Computed values

Compound & System & Theory & Remark & Result \\
\hline
CH$_3$CH$_2$CH$_2$* → CH$_3$CHCH$_2$* + H* over the clean Al-terminated D023-ZrAl$_3$(110) surface & - & harmonic transition-state theory on RPBE//rev-vdW-DF2 & - & log10 of the forward rate constant in s⁻¹ (200 °C) 1.7; log10 of the forward rate constant in s⁻¹ (300 °C) 3.6; log10 of the forward rate constant in s⁻¹ (400 °C) 5.0; log10 of the backward rate constant in s⁻¹ (300 °C, per site at unit coverages) 5.0 \\
gaseous Ga(dmae) & name: (2-dimethylaminoethoxo)gallium & binary-encounter-Bethe (BEB) theory on G0W0 levels//ωB97X-D3(BJ) & not checked against measurements & total electron-impact ionization cross section at 50 eV 17.7 Å²; total electron-impact ionization cross section at 70 eV 18.8 Å²; total electron-impact ionization cross section at 100 eV 18.5 Å²; total electron-impact ionization cross section at 200 eV 15.1 Å²; total electron-impact ionization cross section at 500 eV 9.19 Å²; total electron-impact ionization cross section at 1000 eV 5.70 Å² \\
single Nb atom on freestanding 1H-WSe$_2$ monolayer with two adjacent Se vacancies in the top Se layer & - & rev-vdW-DF2 on r2SCAN+rVV10 geometries & not checked against measurements; the top is a crossing of two electronic states; from below, a trap on the path costs more to leave; leaving the opening costs more; this method shows no barrier at that structure & barrier to pass through the sheet from where it lands (from below) -0.11 eV \\
near-interface H interstitial in GeO$_2$/Ge(110) & depth of 1.3 Å in amorphous GeO$_2$ from interface 2, 1 O neighbor(s) in charge state +1, 1 O neighbor(s) in charge state -1 & TASK & one site in one model; a metastable level in HSE06; its rebonding leaves an atom further out short of a bond; the H stays a proton, with its electrons on the stack's own atoms; the same calculation in HSE06 missed its lab check & transition level above valence band of Ge (+1/0) 0.46 eV \\